Crystal	Space group	System	Functional	Remark	Result
rhombohedral WSSe	R3m, no. 160	two-dimensional crystal, 3-layer	PBE+D3(BJ)	doubtful	electron affinity χ 5.06 eV
brucite-type CdH<sub>2</sub>O<sub>2</sub>	-	-	r2SCAN+rVV10	-	directionally averaged hole effective mass (harmonic mean) 1.137 mₑ
InGaAlP3	P3m1	(11-20) surface, 8.0 Å film	HSE06@PBE	-	ionisation energy 5.91 eV
monoclinic In<sub>2</sub>GaAlSbAs<sub>3</sub>	Cm, no. 8	-	PET-OMAD-S (machine-learned potential)	-	volume per atom 27.0 Å^3/atom